clean (100)-oriented TiN surface, MoCl5 adsorbed on a full inhibitor layer of pentanenitrile (bound by BuCN → C5H8N* + ½ H2; 2.8 per nm²), 1.78 nm² of surface per supercell by transition-state theory on rev-vdW-DF2//r2SCAN+rVV10 (remark: not checked against measurements; with estimated vibrations) -> Arrhenius desorption activation energy of the intact molecule at 400 °C 2.80 eV, log10 of the rate constant for non-dissociative desorption in s⁻¹ at 250 °C -7.7, log10 of the rate constant for non-dissociative desorption in s⁻¹ at 400 °C -1.7, log10 of the rate constant for non-dissociative desorption in s⁻¹ at 550 °C 2.1
non-crystalline SiO2 with 4.1 surface OH groups per square nanometer, Si(NCO)4 adsorbed on a full inhibitor layer of (dimethylamino)trimethylsilane (bound by SiMe3(NMe2) + H* → SiC3H9* + C2H7N; 2.8 per nm²), less one molecule per cell,, 1.45 nm² of surface per supercell by transition-state theory on HSE06-D3(BJ)//r2SCAN+rVV10 (remark: not checked against measurements; one patch of a glass that a learned potential made; the slab has a lower form; with estimated vibrations) -> Arrhenius desorption activation energy of the intact molecule at 250 °C 0.81 eV, log10 of the rate constant for non-dissociative desorption in s⁻¹ at 150 °C 8.1, log10 of the rate constant for non-dissociative desorption in s⁻¹ at 250 °C 10.0, log10 of the rate constant for non-dissociative desorption in s⁻¹ at 350 °C 11.2
amorphous Al2O3 with 7.2 OH per nm², bis(acetylacetonato)dicarbonylruthenium adsorbed, 2.22 nm² cell by transition-state theory on ωB97M-V//r2SCAN+rVV10 (remark: not checked against measurements; one patch of a glass that a learned potential made; the slab has a lower form) -> Arrhenius desorption activation energy of the intact molecule at 250 °C 1.45 eV, log10 of the rate constant for non-dissociative desorption in s⁻¹ at 150 °C 3.7, log10 of the rate constant for non-dissociative desorption in s⁻¹ at 250 °C 7.0, log10 of the rate constant for non-dissociative desorption in s⁻¹ at 350 °C 9.3, log10 of the rate constant for non-dissociative desorption in s⁻¹ at 450 °C 10.9
W-terminated WC(0001), bare, MoF6 adsorbed, 0.88 nm² of surface per supercell by transition-state theory on rev-vdW-DF2//r2SCAN+rVV10 (remark: not checked against measurements) -> Arrhenius desorption activation energy of the intact molecule at 250 °C 2.32 eV, log10 of the rate constant for non-dissociative desorption in s⁻¹ at 150 °C -11.9, log10 of the rate constant for non-dissociative desorption in s⁻¹ at 250 °C -6.6, log10 of the rate constant for non-dissociative desorption in s⁻¹ at 350 °C -3.0, log10 of the rate constant for non-dissociative desorption in s⁻¹ at 450 °C -0.4
clean (110) facet of W, dimethylbis(methylcyclopentadienyl)hafnium adsorbed on a full inhibitor layer of aniline (bound by aniline → C6H6N* + ½ H2; 2.7 per nm²), less one molecule per cell,, 1.48 nm² of surface per supercell by transition-state theory on rev-vdW-DF2//r2SCAN+rVV10 (remark: not checked against measurements; with estimated vibrations) -> Arrhenius desorption activation energy of the intact molecule at 250 °C 0.90 eV, log10 of the rate constant for non-dissociative desorption in s⁻¹ at 150 °C 7.6, log10 of the rate constant for non-dissociative desorption in s⁻¹ at 250 °C 9.7, log10 of the rate constant for non-dissociative desorption in s⁻¹ at 350 °C 11.1
NH2/NH-terminated amorphous Si3N4 (4.3 NH2/nm², 4.3 NH/nm²), (cyclopentadienyl)tris(dimethylamido)hafnium adsorbed, 1.16 nm² of surface per supercell by transition-state theory on HSE06-D3(BJ)//r2SCAN+rVV10 (remark: not checked against measurements; a lower, reacted state exists; one patch of a glass that a learned potential made; the slab has a lower form) -> Arrhenius desorption activation energy of the intact molecule at 250 °C 1.10 eV, log10 of the rate constant for non-dissociative desorption in s⁻¹ at 150 °C 6.1, log10 of the rate constant for non-dissociative desorption in s⁻¹ at 250 °C 8.6, log10 of the rate constant for non-dissociative desorption in s⁻¹ at 350 °C 10.3, log10 of the rate constant for non-dissociative desorption in s⁻¹ at 450 °C 11.5
a-HfO2 (F coverage: 6.7 nm⁻²), MoO2Cl2 adsorbed on a full inhibitor layer of butanethiol (bound by BuSH + F* → C4H9S* + HF; 4.2 per nm²), 1.19 nm² of surface per supercell by transition-state theory on r2SCAN+rVV10 (remark: not checked against measurements; one patch of a glass that a learned potential made; the slab has a lower form; with estimated vibrations) -> Arrhenius desorption activation energy of the intact molecule at 400 °C 0.90 eV, log10 of the frequency factor for molecular desorption in s⁻¹ at 400 °C 18.0, log10 of the rate constant for non-dissociative desorption in s⁻¹ at 250 °C 9.3, log10 of the rate constant for non-dissociative desorption in s⁻¹ at 400 °C 11.3, log10 of the rate constant for non-dissociative desorption in s⁻¹ at 550 °C 12.5
clean (0001) facet of Ru, Co(CO)3(NO) adsorbed, 1.01 nm² of surface per supercell by transition-state theory on optB88-vdW//r2SCAN+rVV10 (remark: not checked against measurements) -> Arrhenius desorption activation energy of the intact molecule at 250 °C 3.35 eV, log10 of the rate constant for non-dissociative desorption in s⁻¹ at 150 °C -19.9, log10 of the rate constant for non-dissociative desorption in s⁻¹ at 250 °C -12.2, log10 of the rate constant for non-dissociative desorption in s⁻¹ at 350 °C -7.1, log10 of the rate constant for non-dissociative desorption in s⁻¹ at 450 °C -3.4
clean (110) facet of Mo, Mo(CO)6 adsorbed on a full inhibitor layer of butyltrihydroxysilane (bound by Si(nBu)(OH)3 → SiC4H11O3* + ½ H2; 5.2 per nm²), less one molecule per cell,, 1.54 nm² of surface per supercell by transition-state theory on optB88-vdW//r2SCAN+rVV10 (remark: not checked against measurements; the reference layer relaxed to a lower form; with estimated vibrations) -> Arrhenius desorption activation energy of the intact molecule at 250 °C 0.54 eV, log10 of the rate constant for non-dissociative desorption in s⁻¹ at 150 °C 10.0, log10 of the rate constant for non-dissociative desorption in s⁻¹ at 250 °C 11.2, log10 of the rate constant for non-dissociative desorption in s⁻¹ at 350 °C 12.1
amorphous MoO3 slab with a surface OH density of 4.1 per nm², modeling the native oxide on molybdenum, MoCl5 adsorbed on a full inhibitor layer of acetic acid (bound by AcOH + OH* → C2H3O2* + H2O; 4.1 per nm²), 1.46 nm² of surface per supercell by transition-state theory on optB88-vdW//r2SCAN+rVV10 (remark: not checked against measurements; a structure isn't fully relaxed; one patch of a glass that a learned potential made; the reference layer relaxed to a lower form; with estimated vibrations) -> Arrhenius desorption activation energy of the intact molecule at 400 °C 1.05 eV, log10 of the rate constant for non-dissociative desorption in s⁻¹ at 250 °C 7.2, log10 of the rate constant for non-dissociative desorption in s⁻¹ at 400 °C 9.5, log10 of the rate constant for non-dissociative desorption in s⁻¹ at 550 °C 10.9
clean (111) facet of Cu, H2O adsorbed on a full inhibitor layer of diethyl sulfide (bound by Et2S → C4H9S* + ½ H2; 2.7 per nm²), 1.48 nm² of surface per supercell by transition-state theory on optB88-vdW//r2SCAN+rVV10 (remark: r2SCAN+rVV10 missed its lab check on layers' densities and losses) -> Arrhenius desorption activation energy of the intact molecule at 250 °C 0.30 eV, log10 of the rate constant for non-dissociative desorption in s⁻¹ at 150 °C 11.6, log10 of the rate constant for non-dissociative desorption in s⁻¹ at 250 °C 12.3, log10 of the rate constant for non-dissociative desorption in s⁻¹ at 350 °C 12.7, log10 of the rate constant for non-dissociative desorption in s⁻¹ at 450 °C 13.0
Cu2O(100) with 5.6 bridging OH per nm² (a model of copper's native oxide), bis(ethylcyclopentadienyl)ruthenium adsorbed on a full inhibitor layer of 3-hexyne (bound by hexyne + H* → C6H11*; 2.8 per nm²), 1.43 nm² cell by transition-state theory on r2SCAN+rVV10 (remark: not checked against measurements; with estimated vibrations) -> Arrhenius desorption activation energy of the intact molecule at 250 °C 0.66 eV, log10 of the frequency factor for molecular desorption in s⁻¹ at 250 °C 18.2, log10 of the rate constant for non-dissociative desorption in s⁻¹ at 150 °C 10.3, log10 of the rate constant for non-dissociative desorption in s⁻¹ at 250 °C 11.9, log10 of the rate constant for non-dissociative desorption in s⁻¹ at 350 °C 12.9
Si0.5Ge0.5(100) with OH on the Si end and H on the Ge end of each dimer, placed on alternate sides of the row, HfCl4 adsorbed on a full inhibitor layer of (dimethylamino)trimethylsilane (bound by SiMe3(NMe2) + H* → SiC3H9* + C2H7N; 3.3 per nm²), less one molecule per cell,, 1.22 nm² of surface per supercell by transition-state theory on optB88-vdW//r2SCAN+rVV10 (remark: not checked against measurements; one random arrangement of the alloy; with estimated vibrations) -> Arrhenius desorption activation energy of the intact molecule at 250 °C 1.14 eV, log10 of the rate constant for non-dissociative desorption in s⁻¹ at 150 °C 4.3, log10 of the rate constant for non-dissociative desorption in s⁻¹ at 250 °C 6.9, log10 of the rate constant for non-dissociative desorption in s⁻¹ at 350 °C 8.7
clean NiSi(010) facet (space group No. 62 in the Pnma setting, shortest lattice vector b), tetrakis(ethylmethylamido)hafnium adsorbed, 2.26 nm² of surface per supercell by transition-state theory on optB88-vdW//r2SCAN+rVV10 (remark: not checked against measurements; the slab has a lower form) -> Arrhenius desorption activation energy of the intact molecule at 250 °C 2.35 eV, log10 of the rate constant for non-dissociative desorption in s⁻¹ at 150 °C -2.9, log10 of the rate constant for non-dissociative desorption in s⁻¹ at 250 °C 2.5, log10 of the rate constant for non-dissociative desorption in s⁻¹ at 350 °C 6.1, log10 of the rate constant for non-dissociative desorption in s⁻¹ at 450 °C 8.7
bare Co(0001), tris(acetylacetonato)ruthenium adsorbed, 1.47 nm² cell by transition-state theory on rev-vdW-DF2//r2SCAN+rVV10 (remark: this method missed its lab check on desorption; crowded by its periodic images; the adsorbed molecule has a nearly broken bond) -> Arrhenius desorption activation energy of the intact molecule at 250 °C 2.33 eV, log10 of the rate constant for non-dissociative desorption in s⁻¹ at 150 °C -5.8, log10 of the rate constant for non-dissociative desorption in s⁻¹ at 250 °C -0.5, log10 of the rate constant for non-dissociative desorption in s⁻¹ at 350 °C 3.1, log10 of the rate constant for non-dissociative desorption in s⁻¹ at 450 °C 5.7
GaN(0001) surface terminated by OH on three quarters of the top Ga and by H2O on the remaining quarter, bis(ethylcyclopentadienyl)ruthenium adsorbed, 1.05 nm² of surface per supercell by transition-state theory on optB88-vdW//r2SCAN+rVV10 (remark: not checked against measurements; the polar slab has an unscreened field; the slab has a lower form) -> Arrhenius desorption activation energy of the intact molecule at 250 °C 0.88 eV, log10 of the rate constant for non-dissociative desorption in s⁻¹ at 150 °C 7.1, log10 of the rate constant for non-dissociative desorption in s⁻¹ at 250 °C 9.1, log10 of the rate constant for non-dissociative desorption in s⁻¹ at 350 °C 10.5, log10 of the rate constant for non-dissociative desorption in s⁻¹ at 450 °C 11.4